rev-vdW-DF2//r2SCAN+rVV10 run on amorphous HfO2 with 6.7 OH per nm², inhibitor layer of p-toluidine (bound by toluidine + OH* → C7H8N* + H2O), 1.19 nm² cell (remark: r2SCAN+rVV10 missed its lab check on layers' densities and losses; one patch of a glass that a learned potential made; the full layer is unfavourable at 200 °C and 100 Pa) finished: saturation coverage, until sites run out or further molecules gain over 0.5 eV less than the first = 4.2 molecules per nm²
optB88-vdW//r2SCAN+rVV10 run on uncovered cubic TaN(100) in a distorted form, inhibitor layer of aniline (bound by aniline → C6H6N* + ½ H2), 1.54 nm² cell (remark: r2SCAN+rVV10 missed its lab check on layers' densities and losses; its electronic state is in doubt) finished: saturation coverage, until sites run out or further molecules gain over 1.3 eV less than the first = 3.9 molecules per nm²